compound  symmetry  case  functional  calculated largest gap near E_F [eV]  calculated ε(lowest unoccupied) − ε(highest occupied) [eV]
Bi2Hf3Pd4Sb2  Fmm2  neutral Pd monovacancy, 33-atom host supercell  HSE06 hybrid DFT  0.244  0.244